Q: What does optB88-vdW give for NbAuAl2 (#123) ((100) plane strained biaxially by -2%)?
A: The density of states N(E) averaged over approximately E_F ± 0.2 eV is 0.378 states/eV per atom, the mean Fermi velocity ⟨v_F⟩ is 4.546 10⁵ m/s, the strain energy per atom is 9.079 meV/atom and the mean in-plane stress (negative in compression) is -4.383 GPa.

Task: estimate the SG4 result for TiNb3 (#123).
Answer: density of states N(E) averaged over approximately E_F ± 0.2 eV 1.639 states/eV per atom, mean Fermi velocity ⟨v_F⟩ 4.047 10⁵ m/s, isotropic shear modulus μ (Hill approximation) 35.73 GPa, Hill-averaged Young's modulus 99.96 GPa, C11 209.9 GPa and C12 150.9 GPa
Experiment gives Ti0.25Nb0.75 (alloy, Im-3m) a Young's modulus of 104 GPa (298 K, dynamic impact).

Q: What does HSE give for HfZrTa2Ge2 (#107) (+1% uniaxial deformation along [110], cell otherwise fixed)?
A: The density of states N(E) averaged over approximately E_F ± 0.2 eV is 0.334 states/eV per atom, the strain energy per atom is 2.017 meV/atom and the tension-positive uniaxial stress is 3.458 GPa.

Q: What does r2SCAN+SOC give for TiNb2Si2C5 (#160) (lattice parameters set to HfNb2Si2C5 values)?
A: The density of states N(E) averaged over approximately E_F ± 0.2 eV is 0.376 states/eV per atom.